## monoclinic VO2F (vanadium dioxide fluoride) in Cc
r²SCAN, of the electrons alone, at long wavelengths results
birefringence: 0.533
refractive index (RI): 2.273

## KInTe2 in I4/mcm
r²SCAN+rVV10 results
CBM effective mass: 0.30 m_0

## rhombohedral BaCu2Li2Si2 in R-3m, wavelength: 633, thickness: 10
r2SCAN meta-GGA results
minimum plasma frequency over polarization directions: 2.38 eV
middle principal plasma frequency normalised by the highest: 1
transparency bandwidth above the lowest plasmon energy: 0.00 eV
spectral reflectance at 633 nm: 66 %
−Re(ε)/Im(ε) at a wavelength of 633 nm: 0.87
lightness index L*: 79

## HfTiO4 in P2/c
r²SCAN+rVV10 results
net magnetization: 0.00 μB per atom

## tetragonal CsGaCl4 (caesium tetrachlorogallate) in I41/a, gap: HSE06, wavelength: 589, thickness: 500
r²SCAN+rVV10 with independent particles and HSE06's gap, at long wavelengths results
static refractive index in the independent-particle approximation: 1.62
zero-frequency birefringence at the independent-particle level: 0.004

## tetragonal Hf2In5 in P4/mbm
r²SCAN+rVV10 results
majority-minus-minority spin polarisation of the current: 0.0 %
root-mean-square band velocity at EF: 4.76 10⁵ m/s
ħω_p (minimum over directions): 2.24 eV
ρλ figure of merit: 21.5 10⁻¹⁶ Ω m²
(ρλ)_min (best transport axis): 10.4 10⁻¹⁶ Ω m²
resistivity scaling figure of merit ρ0 × λ (worst axis): 46.6 10⁻¹⁶ Ω m²

## tetragonal N2SnSr in I-42d
r²SCAN+rVV10 results
highest hole effective mass in any crystal direction: 2.35 m_0
energy separation to the next band at the valence band maximum: 0.67 eV
minimum interband spacing to the next-higher band over near-edge electron states: 2.49 eV
closest approach in energy of the top valence band to the next lower band around the VBM: 0.59 eV
abs(Ec↑ − Ec↓): 0.00 eV
splitting between the spin-up and spin-down valence band maxima: 0.00 eV

## orthorhombic Cd2Pd in Pnma, wavelength: 633, thickness: 10
r²SCAN, from the optical spectrum results
intraband plasma frequency: 6.70 eV

## Cs2Hg3Sn2S8 in P-1
r2SCAN meta-GGA results
high-frequency relative permittivity: 5.08

## IrAs2 in Pa-3
r2SCAN meta-GGA results
net magnetization: 0.00 μB per atom

## Tl2PbSe2 in P-3m1
r²SCAN+rVV10 results
net magnetization: 0.00 μB per atom

## beta-GaS in P63/mmc
HSE06 hybrid DFT results
computed E_gap: 2.34 eV
observed: band gap = 2.5 eV

## tetragonal H4Li4PdPt3 in P4/mmm
DFT (PBEsol) results
line resistivity at 8 nm linewidth and 300 K (square cross-section): 5.1 μΩ·cm

## Cs2SnTe5 in I4/mcm, temperature: 300
Boltzmann equation in PET-MAD, on a structure that the potential relaxed and DFT didn't results
average lattice thermal conductivity at 300 K from the Boltzmann transport equation with a machine-learned potential: 0.44 W/m·K
highest principal lattice thermal conductivity at 300 K from the Peierls–Boltzmann equation with a machine-learned force field: 0.65 W/m·K
LTC in the most thermally resistive direction at 300 K from the phonon Boltzmann equation with MLIP force constants: 0.33 W/m·K
max-to-min anisotropy ratio of the phonon thermal conductivity at 300 K from BTE calculations with a machine-learned force field: 1.94
mean lattice contribution to the thermal conductivity at 300 K with all elements monoisotopic (Boltzmann equation, machine-learnt potential): 0.44 W/m·K
mean relative phonon linewidth at 300 K (BTE, machine-learning potential): 4.0 %

## trigonal O6Ru2Sr in P-31m
time-dependent LDA results
main EELS peak energy (TDDFT): 30.3 eV

## Ba2Ca(BO3)2 in C2/m
r2SCAN meta-GGA results
computed E_gap: 4.81 eV

## tetragonal Al2GeI2 in I-4m2, temperature: 300, bands: hse06, carriers: holes, doping: 19
AMSET (r²SCAN's bands fitted to HSE06's, with spin-orbit coupling) results
AMSET thermopower at 300 K for 10¹⁹ cm⁻³ hole doping: 492 μV/K
peak thermoelectric power factor (PF) for holes calculated with AMSET at 300 K: 86.5 μW/(cm K²)
ZT_max (p-type, T = 300 K, κph assumed): 1.28

## cubic Ca4MgRh6Sb6 in Im-3m
a learned potential, Reuss's bound at 300 K, on a structure that the potential relaxed and DFT didn't results
Reuss bulk modulus at 300 K from a machine-learning interatomic potential: 88.3 GPa

## elpasolite Cs2LiLaCl6 in Fm-3m
r²SCAN+rVV10 results
formation energy: -2.53 eV atom⁻¹

## CrAsO4 in Cmmm
r2SCAN meta-GGA results
CBM effective mass: 0.71 m_0

## trigonal FO2RbSe in P31
r2SCAN meta-GGA results
computed minimum direct band gap: 3.77 eV

## tetragonal Ga2NbZr2 in P4/mbm
r2SCAN meta-GGA results
computed E_gap: 0.00 eV

## rhombohedral CClLa2 in R-3m
r2SCAN meta-GGA results
theoretical density: 5.70 g/cm^3
energy relative to competing phases: -39 meV per atom
E_coh per atom: 5.46 eV atom⁻¹
DOS(EF): 0.41 per eV per atom

## orthorhombic HgIBr (mercuric bromoiodide) in Cmc21
HSE06+D3 results
net magnetization: 0.00 μB per atom